YSc₂N₃ (space group P3̄m1)
functional: r2SCAN
lattice thermal conductivity along a at 300 K by the Boltzmann equation in r2SCAN: 16.38 W/(m K)
lattice thermal conductivity along b at 300 K by the Boltzmann equation in r2SCAN: 16.38 W/(m K)
lattice thermal conductivity along c at 300 K by the Boltzmann equation in r2SCAN: 14.85 W/(m K)
free path beyond which half of the heat is carried at 300 K by the Boltzmann equation in r2SCAN: 39.9 nm
mean lattice thermal conductivity with one isotope of each element at 300 K by the Boltzmann equation in r2SCAN: 15.87 W/(m K)
share of the heat-carrying phonons' scattering that is by four-phonon collisions at 300 K by the Boltzmann equation in r2SCAN: 5.6 %

Rb₂Mn₃O₄(010) slab (space group C2/c)
functional: r2SCAN
surface energy: 0.46 J/m²

CuCNTe (space group R3m)
functional: HSE06
volume: 24.2 Å³ per atom

SrCaF₄ (space group Cmc2₁)
functional: HSE06
computed least direct gap: 8.25 eV